First-principles data

Compound & Symmetry & Case & Theory & Remark & Mean density of states in a window of roughly ±0.2 eV centred on E$_F$ [states/eV per atom] \\
\hline
(11$\bar{2}$0) InSnSb surface & P6$_3$mc & 4.2 Å thick film & DFT-HSE06 & doubtful & 0.302 \\